First-principles data

1. Au deposited at 370 K and 3 ML/s on Pd(100) under −2% strain: PBE energy barrier for descending a step 0.483 eV
2. Ag deposited on Pd(100) at 290 K and 0.5 ML/s: VASP (PBE) energy barrier for descending a step 0.469 eV, base-10 logarithm of the areal density of islands in cm⁻² 12.78, uncovered fraction of the seed surface after depositing 1 ML 19.7 %, fraction of atoms incorporated into the seed layer by exchange 0.0 %
3. Al deposited on Al(100) at 270 K at a rate of 0.17 ML/s: PBE energy barrier for descending a step 0.416 eV